N<sub>2</sub>O* dissociation to NO* + N* on CH<sub>2</sub>CHCH<sub>2</sub>/Mo(110) with 2.7 CH<sub>2</sub>CHCH<sub>2</sub> species/nm² (periodic surface cell of 1.12 square nanometres) was studied in RPBE//rev-vdW-DF2 (remark: an adsorbed state may be short-lived; it may split as it lands), where its transition-state energy relative to the adsorbed reactant equals 0.45 eV. yttrium-substituted tetragonal HfO<sub>2</sub> (P42/nmc) with a cation doping level of 12.5%, a compensating vacancy concentration of 3.12% of O sites and sequential dopant filling of adjacent cation layers parallel to (010) of the ferroelectric phase (unstrained Hf<sub>28</sub>Y<sub>4</sub>O<sub>62</sub> supercell) was studied in GGA-PBEsol (remark: not checked against measurements; the tetragonal cell is distorted, and is tetragonal only on average), where its average high-frequency dielectric constant ε<sub>∞</sub> equals 5.01. Within PBEsol on HSE06 geometries, the O<sub>i</sub>–H<sub>i</sub> center in C-type yttria (charge 0, spin 1/2, about C1 symmetry, nucleus: Y with 7 O at 2.25 to 2.38 Å, 2.26 Å from the atom with the most spin) (remark: this charge is never the stable one; the isotropic part lacks core polarization) is found to have a ⁸⁹Y isotropic hyperfine coupling constant of 5.22 MHz and an anisotropic ⁸⁹Y hyperfine parameter b (A∥ = a + 2b) of -0.59 MHz. F trapped at a vacancy of V in VN in P-6m2 (F next to 2 V and 4 N, including the vacancy's formation, F taken from F2 gas, removed V referred to the pure element) was studied in r²SCAN (remark: not checked against measurements), where its solution energy without ZPE correction equals 4.19 eV and its solution energy E<sub>sol</sub> including zero-point energy equals 4.25 eV. C atoms dispersed at random in the lattice interstices of rhodium silicide in Pnma (defect-to-lattice-site ratio 6.0:100) was studied in GGA-PBEsol (remark: the interstitials may not be on their most stable site; a cell changed shape, which a film might not allow), where its shortest C–C distance equals 3.01 angstrom, its closest C···Rh contact equals 1.89 angstrom, its closest C···Si contact equals 1.81 angstrom, its shortest Rh–Rh distance equals 2.74 angstrom, its closest Rh···Si contact equals 2.31 angstrom and its shortest Si–Si distance equals 2.51 angstrom. The band of the O-H stretch of hydrogen-bonded OH bonded to two Hf (one mode per cell) at the reacting site before the step O-H* + Ru(EtCp)(dmpd) → O-Ru(EtCp)* + Hdmpd (dmpd = 2,4-dimethylpentadienyl) on hydroxylated monoclinic HfO<sub>2</sub>(-111) with terminal and bridging OH densities of 2.3 and 2.3 nm⁻² respectively (slab model with a cell area of 1.3 nm²) was studied in r2SCAN+rVV10 (remark: not checked against measurements), where its integrated IR absorption intensity per cell, polarised along the surface normal equals 38 km/mol. Within HISS, the V<sub>As</sub>–Zn<sub>Ga</sub> center in zincblende gallium(III) arsenide in F-43m (total magnetic moment 0 μB for q = +2 and 1 μB for q = +1) (remark: one charge is never the lowest (negative U); such values missed their lab check) is found to have a reorganization energy in charge state +2, from the optimized geometry of charge state +1 of 0.62 eV, an electron–phonon coupling strength (Huang–Rhys factor) in charge state +2, from the geometry of charge state +1 of 45, an effective phonon energy ħΩ in charge state +2, along the +2/+1 configuration coordinate of 14 meV, a reorganization energy in charge state +1, from the optimized geometry of charge state +2 of 0.37 eV, an electron–phonon coupling strength (Huang–Rhys factor) in charge state +1, from the geometry of charge state +2 of 28 and an effective phonon energy ħΩ in charge state +1, along the +2/+1 configuration coordinate of 13 meV. Within GGA-PBEsol, N<sub>i</sub> in 3C-silicon carbide in F-43m (+1 charge state with 2 unpaired e⁻) (remark: from a small supercell, whose images affect the defect strongly) is found to have a d<sub>NN</sub>(N–C) of 1.33 angstrom, a radial force constant of the shortest N–C pair of 42.1 eV/Å², a N-Si bond length (2 nearest Si atoms) of 1.76 angstrom and a N–Si bond-stretching force constant (2 nearest Si neighbours) of 14.4 eV/Å². Within rev-vdW-DF2, subsurface O_i beneath Co/Si-terminated CoSi(100) (5.1 O/nm² adlayer (4 per cell), weakest-bound atom placed in its most stable position at most 2.15 Å beneath the surface, all others adsorbed) is found to have a z(O) − z(top atoms of clean surface) of -0.47 angstrom, a nearest O–Si separation of 1.77 angstrom, a nearest O–Co separation of 1.91 angstrom, a distance d_O–O to the nearest neighbouring O of the overlayer of 2.30 angstrom and a Bader charge on O of -1.46 e. The reaction O-H* + O-La(C5H5)2* → (O)2La(C5H5)* + CpH (later ligand exchange; following O-H* + LaCp3 → O-La(C5H5)2* + CpH; the grafted La is bonded to one O and two OH of the surface) on amorphous SiO2 with 4.1 OH per nm² (1.45 nm² cell) was studied in r2SCAN+rVV10 (remark: one patch of a glass that a learned potential made; charges from the smooth valence density), where its QTAIM charge on the reacting H atom at the transition state equals 0.48 e, its QTAIM charge on the reacting O atom at the transition state equals -1.47 e and its QTAIM charge on the reacting La atom at the transition state equals 2.09 e. Within PBE0-D3(BJ)//ωB97X-D3(BJ), the reactant complex of the gas-phase oxidative addition Rh(C2H4)Cp + PH3 → RhH(C2H4)(PH2)Cp (S = 0) (remark: not checked against measurements) is found to have an enthalpy change from the free reactants at 298 K of -172.3 kJ mol⁻¹. An O atom (neighbours Ga at 1.85 Å (which has 4 O), Ga at 1.91 Å (4 O), In at 2.29 Å (5 O); 1.82 Å from the defect) at an O vacancy (charge +2; the missing O was bonded to 1 In, 2 Ga and 1 Zn; nearest metals Ga at 1.9 Å, Ga at 2.2 Å, Zn at 2.3 Å, In at 2.7 Å and Ga at 3.0 Å) in amorphous InGaZnO_x (In/Ga/Zn molar ratio 2/3/1) was studied in r2SCAN with half a core hole (remark: such values missed their lab check; a learned potential made the glass), where its O K-edge NEXAFS onset shift referenced to the same atom without the defect equals -0.09 eV and its shift in the center of gravity of the O K-edge absorption relative to the same atom without the defect equals -0.14 eV. Within HSE, a near-interface Ge vacancy in SiO<sub>2</sub>/Si<sub>0.5</sub>Ge<sub>0.5</sub>(001) (Si<sub>0.5</sub>Ge<sub>0.5</sub> pseudomorphic to Si) (in the Si<sub>0.5</sub>Ge<sub>0.5</sub>, 4.9 Å away from interface 2, site bonded to 2 germanium and 2 silicon atoms) (remark: one site in one model; one charge is only metastable; a nearby site is lower; a lower state of another sort isn't counted; the defect moves or rebonds away from this site; this method missed its lab check) is found to have a trap energy E<sub>T</sub> − E<sub>V</sub> for the -2/-3 transition, with respect to the Si<sub>0.5</sub>Ge<sub>0.5</sub> valence band of 1.28 eV, an E<sub>C</sub> − E<sub>t</sub> (-2/-3, Si<sub>0.5</sub>Ge<sub>0.5</sub>) of -0.54 eV, a trap energy E<sub>T</sub> − E<sub>V</sub> for the -2/-3 transition, with respect to the a-SiO<sub>2</sub> valence band of 5.97 eV and a (-2/-3) charge transition level below the CBM of amorphous SiO<sub>2</sub> of 1.50 eV. Within r2SCAN-D4/SMD//B3LYP-D4 with 12 explicit outer waters, the substitution of C<sub>3</sub>H<sub>4</sub>N<sub>2</sub> for H<sub>2</sub>O in aqueous [Fe(C<sub>3</sub>H<sub>4</sub>N<sub>2</sub>)(H<sub>2</sub>O)<sub>5</sub>]²⁺ to form [Fe(C<sub>3</sub>H<sub>4</sub>N<sub>2</sub>)<sub>2</sub>(H<sub>2</sub>O)<sub>4</sub>]²⁺ (ligand, in any protonation state: pyrazole) (remark: the same calculation in ωB97M-V/SMD missed its lab check; the method's mean absolute error on like measurements is 2.9 log units) is found to have a log₁₀ K<sub>bind</sub> (25 °C) of -0.2. the reaction CH3OH* → CH2OH* + H* on Ru(10-15) precovered with 8.9 O per nm² (1.35 nm² cell) was studied in rev-vdW-DF2 (remark: not checked against measurements; the search may have missed a lower arrangement of the layer), where its surface reaction energy ΔE, each adsorbate in its own cell equals 0.52 eV. Within r2SCAN-D4//ωB97X-D3(BJ), the gas-phase dissociative electron attachment e⁻ + FeCpMe(CO)2 → FeCp(CO)2 + CH3⁻ (remark: not checked against measurements) is found to have a thermodynamic threshold (T = 0 K) of 1.87 eV.